Computed values

Ca2(BO3)Cl (space group P21/c) was studied in DFT (r2SCAN), where its rms displacement along one axis at 298 K (Ca) equals 0.087 Å, its rms displacement along one axis at 298 K (B) equals 0.083 Å, its rms displacement along one axis at 298 K (O) equals 0.094 Å and its rms displacement along one axis at 298 K (Cl) equals 0.110 Å. Ag2CdSnS4 (silver cadmium tin sulfide) (space group #121) was studied in r2SCAN+rVV10, where its rms displacement along one axis at 298 K (Ag) equals 0.217 Å, its rms displacement along one axis at 298 K (Cd) equals 0.153 Å, its rms displacement along one axis at 298 K (Sn) equals 0.117 Å and its rms displacement along one axis at 298 K (S) equals 0.148 Å. CoNaPO4 (space group #14) was studied in r2SCAN+U, where its rms displacement along one axis at 298 K (Na) equals 0.130 Å, its rms displacement along one axis at 298 K (Co) equals 0.103 Å, its rms displacement along one axis at 298 K (P) equals 0.094 Å and its rms displacement along one axis at 298 K (O) equals 0.128 Å. Zr5Sb4 (zirconium antimonide) (space group #193) was studied in DFT (r2SCAN), where its rms displacement along one axis at 298 K (Zr) equals 0.080 Å and its rms displacement along one axis at 298 K (Sb) equals 0.074 Å. Within r2SCAN+rVV10, sulvanite-type TaCu3Te4 is found to have a rms displacement along one axis at 298 K (Cu) of 0.116 Å, a rms displacement along one axis at 298 K (Ta) of 0.084 Å and a rms displacement along one axis at 298 K (Te) of 0.101 Å. InS (indium sulfide) (space group #58) was studied in DFT (r2SCAN), where its rms displacement along one axis at 298 K (In) equals 0.116 Å and its rms displacement along one axis at 298 K (S) equals 0.111 Å. Within r2SCAN+U, InCrB2O6 (space group #148) is found to have a rms displacement along one axis at 298 K (In) of 0.060 Å, a rms displacement along one axis at 298 K (Cr) of 0.054 Å, a rms displacement along one axis at 298 K (B) of 0.064 Å and a rms displacement along one axis at 298 K (O) of 0.071 Å. Within r2SCAN+rVV10, C3H4CuN3S (space group #14) is found to have a rms displacement along one axis at 298 K (Cu) of 0.135 Å, a rms displacement along one axis at 298 K (C) of 0.126 Å, a rms displacement along one axis at 298 K (N) of 0.119 Å, a rms displacement along one axis at 298 K (H) of 0.214 Å and a rms displacement along one axis at 298 K (S) of 0.119 Å. Within r2SCAN+rVV10, Cs2NaScP2 (space group Ibam) is found to have a rms displacement along one axis at 298 K (Cs) of 0.149 Å, a rms displacement along one axis at 298 K (Na) of 0.136 Å, a rms displacement along one axis at 298 K (Sc) of 0.101 Å and a rms displacement along one axis at 298 K (P) of 0.113 Å. Within DFT (r2SCAN), YAl2N3 (yttrium aluminum nitride) (space group #36) is found to have a rms displacement along one axis at 298 K (Y) of 0.071 Å, a rms displacement along one axis at 298 K (Al) of 0.061 Å and a rms displacement along one axis at 298 K (N) of 0.070 Å. Within DFT (r2SCAN), Heusler AlTiCo2 (space group #225) is found to have a rms displacement along one axis at 298 K (Co) of 0.061 Å, a rms displacement along one axis at 298 K (Ti) of 0.057 Å and a rms displacement along one axis at 298 K (Al) of 0.063 Å. Zr3AlN (zirconium aluminum nitride) (space group #63) was studied in DFT (r2SCAN), where its rms displacement along one axis at 298 K (Zr) equals 0.061 Å, its rms displacement along one axis at 298 K (Al) equals 0.076 Å and its rms displacement along one axis at 298 K (N) equals 0.066 Å. Within DFT (r2SCAN), ordered Mg0.25Cd0.25Zn0.5S (space group #121) is found to have a rms displacement along one axis at 298 K (Mg) of 0.107 Å, a rms displacement along one axis at 298 K (Cd) of 0.116 Å, a rms displacement along one axis at 298 K (Zn) of 0.109 Å and a rms displacement along one axis at 298 K (S) of 0.098 Å. Within r2SCAN+rVV10, Na2PbI4 (space group Cmmm) is found to have a rms displacement along one axis at 298 K (Na) of 0.181 Å, a rms displacement along one axis at 298 K (Pb) of 0.154 Å and a rms displacement along one axis at 298 K (I) of 0.156 Å. Mg4P6N12Se (space group I-43m) was studied in DFT (r2SCAN), where its rms displacement along one axis at 298 K (Mg) equals 0.078 Å, its rms displacement along one axis at 298 K (P) equals 0.054 Å, its rms displacement along one axis at 298 K (N) equals 0.069 Å and its rms displacement along one axis at 298 K (Se) equals 0.083 Å. Within DFT (r2SCAN), ZnCu2CaBa2O6 (space group #123) is found to have a rms displacement along one axis at 298 K (Ba) of 0.083 Å, a rms displacement along one axis at 298 K (Ca) of 0.078 Å, a rms displacement along one axis at 298 K (Cu) of 0.071 Å, a rms displacement along one axis at 298 K (Zn) of 0.113 Å and a rms displacement along one axis at 298 K (O) of 0.103 Å. Within DFT (r2SCAN), Mo2C (molybdenum carbide) (space group #58) is found to have a rms displacement along one axis at 298 K (Mo) of 0.055 Å and a rms displacement along one axis at 298 K (C) of 0.063 Å. Within DFT (r2SCAN), TlCu2O2 (space group Imma) is found to have a rms displacement along one axis at 298 K (Tl) of 0.143 Å, a rms displacement along one axis at 298 K (Cu) of 0.122 Å and a rms displacement along one axis at 298 K (O) of 0.122 Å. Within DFT (r2SCAN), Ga3Sr3Ge2SbO14 (space group #150) is found to have a rms displacement along one axis at 298 K (Sr) of 0.087 Å, a rms displacement along one axis at 298 K (Ga) of 0.075 Å, a rms displacement along one axis at 298 K (Ge) of 0.074 Å, a rms displacement along one axis at 298 K (Sb) of 0.067 Å and a rms displacement along one axis at 298 K (O) of 0.099 Å. Within DFT (r2SCAN), SrAlTaO5 (strontium aluminum tantalum oxide) (space group #15) is found to have a rms displacement along one axis at 298 K (Sr) of 0.101 Å, a rms displacement along one axis at 298 K (Al) of 0.065 Å, a rms displacement along one axis at 298 K (Ta) of 0.060 Å and a rms displacement along one axis at 298 K (O) of 0.084 Å. Within r2SCAN+U, Ga4V2O9 (space group P-3c1) is found to have a rms displacement along one axis at 298 K (Ga) of 0.064 Å, a rms displacement along one axis at 298 K (V) of 0.061 Å and a rms displacement along one axis at 298 K (O) of 0.072 Å. Within DFT (r2SCAN), GdTa3O9 (gadolinium tantalum oxide) (space group #12) is found to have a rms displacement along one axis at 298 K (Gd) of 0.069 Å, a rms displacement along one axis at 298 K (Ta) of 0.055 Å and a rms displacement along one axis at 298 K (O) of 0.076 Å. Within DFT (r2SCAN), ordered CuBSe0.5S1.5 (space group #5) is found to have a rms displacement along one axis at 298 K (Cu) of 0.097 Å, a rms displacement along one axis at 298 K (B) of 0.077 Å, a rms displacement along one axis at 298 K (Se) of 0.070 Å and a rms displacement along one axis at 298 K (S) of 0.071 Å. Cu2Cr3HfS8 (copper chromium hafnium sulfide) (space group #53) was studied in DFT (r2SCAN), where its rms displacement along one axis at 298 K (Cu) equals 0.094 Å, its rms displacement along one axis at 298 K (Cr) equals 0.078 Å, its rms displacement along one axis at 298 K (Hf) equals 0.090 Å and its rms displacement along one axis at 298 K (S) equals 0.081 Å. Within DFT (r2SCAN), paralstonite Ba0.5Ca0.5CO3 is found to have a rms displacement along one axis at 298 K (Ba) of 0.090 Å, a rms displacement along one axis at 298 K (Ca) of 0.092 Å, a rms displacement along one axis at 298 K (C) of 0.090 Å and a rms displacement along one axis at 298 K (O) of 0.113 Å. K2CN2 (space group #12) was studied in DFT (r2SCAN), where its rms displacement along one axis at 298 K (K) equals 0.138 Å, its rms displacement along one axis at 298 K (C) equals 0.118 Å and its rms displacement along one axis at 298 K (N) equals 0.142 Å. HoTeO3Cl (space group #62) was studied in DFT (r2SCAN), where its rms displacement along one axis at 298 K (Ho) equals 0.089 Å, its rms displacement along one axis at 298 K (Te) equals 0.099 Å, its rms displacement along one axis at 298 K (Cl) equals 0.151 Å and its rms displacement along one axis at 298 K (O) equals 0.124 Å. Within DFT (r2SCAN), AgYSeS (space group #35) is found to have a rms displacement along one axis at 298 K (Ag) of 0.155 Å, a rms displacement along one axis at 298 K (Y) of 0.095 Å, a rms displacement along one axis at 298 K (Se) of 0.101 Å and a rms displacement along one axis at 298 K (S) of 0.100 Å. Within r2SCAN+U, NbVO4 (space group P21/c) is found to have a rms displacement along one axis at 298 K (Nb) of 0.060 Å, a rms displacement along one axis at 298 K (V) of 0.061 Å and a rms displacement along one axis at 298 K (O) of 0.071 Å. Within r2SCAN+U, CoBiSbO6 (space group #102) is found to have a rms displacement along one axis at 298 K (Bi) of 0.057 Å, a rms displacement along one axis at 298 K (Co) of 0.068 Å, a rms displacement along one axis at 298 K (Sb) of 0.055 Å and a rms displacement along one axis at 298 K (O) of 0.081 Å. Within DFT (r2SCAN), CaH2P4O12 (space group P21/c) is found to have a rms displacement along one axis at 298 K (Ca) of 0.098 Å, a rms displacement along one axis at 298 K (H) of 0.165 Å, a rms displacement along one axis at 298 K (P) of 0.099 Å and a rms displacement along one axis at 298 K (O) of 0.128 Å. MgB2F8 (space group #12) was studied in r2SCAN+rVV10, where its rms displacement along one axis at 298 K (Mg) equals 0.103 Å, its rms displacement along one axis at 298 K (B) equals 0.107 Å and its rms displacement along one axis at 298 K (F) equals 0.146 Å.